DFT results

amorphous SiO2 with 4.1 OH/nm², tris(acetylacetonato)ruthenium adsorbed on a full inhibitor layer of bis(dimethylamino)dimethylsilane (bound by SiMe2(NMe2)2 + H* → SiC4H12N* + C2H7N; 2.1 per nm²), less one molecule per cell,, 1.45 nm² cell / HSE06-D3(BJ)//r2SCAN+rVV10 (remark: not checked against measurements; one patch of a glass that a learned potential made; the reference layer relaxed to a lower form; the slab has a lower form) / molecular ΔE_ads (negative for binding) -1.33 eV
amorphous Si3N4 surface with 4.3 NH2 nm⁻² and 4.3 NH nm⁻², tetrakis(dimethylamido)molybdenum adsorbed, 1.16 nm² cell / ωB97M-V//r2SCAN+rVV10 (remark: not checked against measurements; one patch of a glass that a learned potential made; the reference surface relaxed to a lower form; the slab has a lower form) / molecular ΔE_ads (negative for binding) -0.95 eV